Calculated properties

We ran r²SCAN ΔSCF on r²SCAN+rVV10 geometries on a surface Cu atom (bonded to 8 Cu, and to N of the adsorbate; 0.1 Å above the adsorbate-free surface's top heavy atom; one of 3 alike) beside intact adsorbed N2O on clean Cu(100) surface (areal coverage of 0.99 per square nanometer) (remark: at best metastable, as a reacted form is lower) and found that its Cu 2p3/2 binding energy (referenced to the Fermi level, calibrated to one measured line) is 932.44 eV, its ΔEB(Cu 2p3/2) relative to the substrate line is -0.37 eV, its Cu 2p3/2 CLS in the initial-state approximation, relative to the substrate peak is -0.34 eV and its relaxation contribution to the Cu 2p3/2 chemical shift with respect to the substrate peak is -0.03 eV.